Calculated properties

With r²SCAN+U, we obtain for CsF6NiTl (Imma, orthorhombic) a ⟨μ_spin(Ni)⟩ including induced moments of 2 μB.
Calculations on Ca3MnO6Zn (R-3c, rhombohedral) with r²SCAN+U yield a ⟨μ_spin(Mn)⟩ including induced moments of 3 μB.